rev-vdW-DF2 gives Sn<sub>2</sub>Sb<sub>2</sub>Te<sub>5</sub> [P3m1, trigonal] a heat of formation of -0.19 eV/atom.

r2SCAN0 predicts that K<sub>2</sub>LiLuF<sub>6</sub> [Fm-3m, cubic] has an average volume per atom of 14.2 Å³ per atom.